According to PBEsol, a neutral Co-site vacancy (V$_{Co}$) (14-fold site) in FeCo$_{4}$Ga$_{3}$ [P4/mmm, no. 123] (32-atom cell, from the pure elements) has a ΔE$_{f}$ of 0.96 eV. According to r²SCAN+SOC, a neutral Ba-site vacancy (V$_{Ba}$) (next to 4 Cu and 12 Ga) in Ba$_{2}$CuGa$_{7}$ [P4mm, no. 99] (30-atom cell, from the pure elements) (remark: doubtful: it includes the strain energy of another functional's geometry) has a ΔE$_{f}$ of 3.54 eV. According to PBEsol, a neutral Cu-site vacancy (V$_{Cu}$) in ScCuB [Cmcm, no. 63] (30-atom cell, from the pure elements) has a ΔE$_{f}$ of 1.28 eV. According to PET-MAD-S 1.6 (machine-learned potential), neutral S on the W site (S$_{W}$) in a sheet of WMoS$_{3}$Se (36-atom cell, from the pure elements) has a ΔE$_{f}$ of 5.49 eV.